{"compound": "NaNbTe2", "space_group": "P63/mmc", "system": "carriers: holes, per-atom: 0.1", "method": "PBEsol", "superconducting temperature with 0.1 holes per atom [K]": 0.7, "superconducting temperature by anisotropic theory with 0.1 holes per atom [K]": 1.3, "electron-phonon coupling λ with 0.1 holes per atom": 0.42, "logarithmic mean energy of the phonons that couple with 0.1 holes per atom [meV]": 11.6}